Within HISS, a Pt interstitial defect in 4H-SiC (overall spin moment 1 μB when the defect charge is -1, 0 μB when it is -2) is found to have a mass-weighted displacement ΔQ between the charge states (-1/-2) of 1.41 amu^½ Å and a largest displacement of an atom between the charge states (-1/-2) of 0.12 Å. Within HSE06 hybrid DFT, an Y interstitial defect in Si (overall spin moment 2 μB when the defect charge is +1, 3 μB when it is 0) (remark: the spin is unsure) is found to have a mass-weighted displacement ΔQ between the charge states (+1/0) of 0.76 amu^½ Å and a largest displacement of an atom between the charge states (+1/0) of 0.04 Å. Within HISS, Ge on N's site in wurtzite AlN [P63mc] (net spin 0 μB at charge +5 and 1 μB at charge +4) (remark: one charge is never the lowest (negative U); an unsure charge correction) is found to have a mass-weighted displacement ΔQ between the charge states (+5/+4) of 8.68 amu^½ Å and a largest displacement of an atom between the charge states (+5/+4) of 0.85 Å. Within r2SCAN meta-GGA, interstitial Co in α-Al2O3 [R-3c] (net spin 0 μB at charge -1 and 1 μB at charge -2) (remark: one charge would lose its carrier to a band) is found to have a mass-weighted displacement ΔQ between the charge states (-1/-2) of 7.93 amu^½ Å and a largest displacement of an atom between the charge states (-1/-2) of 0.84 Å. Within r2SCAN meta-GGA, a W dopant on a Ga site in GaN (overall spin moment 0 μB when the defect charge is +3, 1 μB when it is +2) is found to have a mass-weighted displacement ΔQ between the charge states (+3/+2) of 1.36 amu^½ Å and a largest displacement of an atom between the charge states (+3/+2) of 0.08 Å. Within HSE06 hybrid DFT, interstitial N in beta-Si3N4 [P63/m] (net spin 1 μB at charge +2 and 0 μB at charge +1) is found to have a mass-weighted displacement ΔQ between the charge states (+2/+1) of 3.19 amu^½ Å and a largest displacement of an atom between the charge states (+2/+1) of 0.34 Å. A defect pair of a B dopant on a Si site and a H interstitial defect in α-quartz SiO2 [P3_221] (overall spin moment 1 μB when the defect charge is -1, 0 μB when it is -2) was studied in HSE06 hybrid DFT (remark: one charge is never the lowest (negative U); it has rearranged away from the named sites; the pair isn't bound at some charges), where its mass-weighted displacement ΔQ between the charge states (-1/-2) equals 4.27 amu^½ Å and its largest displacement of an atom between the charge states (-1/-2) equals 0.63 Å. Within HSE06 hybrid DFT, H_i near the interfaces of the HfO2/SiO2/Si(001) stack (interface 1 (upper (001) face of Si, against SiO2), 0.7 Å deep in Si, 2 bonded Si neighbours when charged +1, 1 when charged -1) (remark: one site in one model; a metastable level; this method missed its lab check; includes rebonding) is found to have a mass-weighted displacement ΔQ between the charge states (0/-1) of 5.7 amu^½ Å. Within r2SCAN meta-GGA, Hg on Hf's site in monoclinic HfO2 [P21/c] (net spin 0 μB at charge +2 and 1 μB at charge +1) is found to have a mass-weighted displacement ΔQ between the charge states (+2/+1) of 3.81 amu^½ Å and a largest displacement of an atom between the charge states (+2/+1) of 0.23 Å. Within DD-r2SCAN, substitutional Hg in Ge (overall spin moment 2 μB when the defect charge is 0, 1 μB when it is -1) (remark: the spin is unsure; depends on the cell's size) is found to have a mass-weighted displacement ΔQ between the charge states (0/-1) of 1.26 amu^½ Å and a largest displacement of an atom between the charge states (0/-1) of 0.04 Å. Within DD-r2SCAN, a defect pair of an Al dopant on a Ga site and a missing O atom in InGaZnO4 [P2/m] (cation-ordered structure, O site coordinated by 1 Ga + 3 In, average distance 2.15 Å, total magnetic moment 1 μB for q = +1 and 0 μB for q = 0, metastable configuration for q = 0) (remark: one charge is never the lowest (negative U); the pair isn't bound at some charges) is found to have a mass-weighted displacement ΔQ between the charge states (+1/0) of 3.76 amu^½ Å and a largest displacement of an atom between the charge states (+1/0) of 0.21 Å. A Li dopant on an In site in bixbyite In2O3 (In site with O coordination number 6 and average bond distance 2.19 Å, supercell moment 1 μB for charge +1, 0 μB for charge 0) was studied in r2SCAN meta-GGA (remark: the same atoms are lower as another defect), where its mass-weighted displacement ΔQ between the charge states (+1/0) equals 3.01 amu^½ Å and its largest displacement of an atom between the charge states (+1/0) equals 0.23 Å.